{"formula": "CsAlSi", "sg": "P-6m2", "xc": "AM05", "incompressibility [GPa]": 32}